## Ni4 Pd1 [C2/m, No. 12], (100) surface plane, 10.8 Å film
rMS-RPBEl results
net moment: 0.7 μB per atom